- hydroxylated (0001) slab of wurtzite ZnO (bridging OH: 5.6 nm⁻²), surface Zn atom (bonded to 3 O, and to O of the adsorbate; 1.3 Å below the adsorbate-free surface's top heavy atom; Zn-O 1.96 to 1.98 Å, Zn-adsorbate O 2.06 Å) beside intact adsorbed acetic acid, coverage = 0.92/nm2: r2SCAN ΔSCF on r2SCAN+rVV10 geometries (remark: the slab has an unscreened polarization field; at best metastable, as a reacted form is lower; a bond of the surface opens) core-hole screening contribution to the Zn 2p3/2 BE shift relative to the substrate signal 0.23 eV